DFT results

* MgZnO2 (Ima2): PBEsol unit-cell edge length a 6.445 Å, length of lattice vector b 6.427 Å, c lattice constant 9.158 Å